Calculated properties

the gas-phase protolysis Ta(NH2)2I3 + NH3 → Ta(NH2)3I2 + HI; ωB97X-D3(BJ); newly formed Ta–N bond distance in product 1 1.99 Å; Mayer bond order (MBO) of the newly formed Ta–N bond in the first product 1.23; Hirshfeld charge q(Ta) in the first product 0.64 e; r_H–I (new bond in product 2) 1.61 Å; Mayer bond order (MBO) of the newly formed H–I bond in the second product 0.99